[HSE06 on r2SCAN geometries] a-InGaZnO₄ at a low density of 5.24 g/cm³, O atom (bonded to 1 In and 2 Ga at 1.84 to 2.10 Å), melt-quench model no. 7, without defects (remark: such values missed their lab check; a learned potential made the glass): electric quadrupole coupling constant C_Q of the O-17 nucleus = 5.01 MHz